DFT results

BiIn₃Se₆ in P2₁/m, #11; PBEsol; calculated band gap 0.99 eV
Co₂PtCu₂Al₃ in Pmm2, #25; r2SCAN; density of states within about 0.4 eV of the Fermi energy 0.448 states/eV per atom
CsCdAs in P4/nmm, (100) surface, 6.9 Å film; HSE06; surface energy γ 0.35 J/m^2
SrCaZrPbO₆ in R3, #146; PBEsol; average ε_∞ 5.066; long-wavelength index of refraction (isotropic average) 2.251; Δn (n_e − n_o) -0.050
TlCuS in P4/nmm, #129, Pd_Cu, 1 in every 8 substituted; r²SCAN+rVV10 (remark: doubtful); lattice parameter c 8.370 Å
aluminum selenide in P3m1, #156, 2D sheet, 2-layer stack; sX-LDA (remark: doubtful); E_vac − E_CBM 7.10 eV
ZrTeS4, Sb substituting for Te in a sheet, 1 in 6; PBEsol; vacuum work function 5.94 eV
TaNb₄V₂N₇ in P6̄m2, #187; vdW-DF3-opt1; elastic stiffness c33 815.2 GPa; elastic stiffness c44 230.2 GPa; polycrystalline Poisson's ratio ν (Hill average) 0.220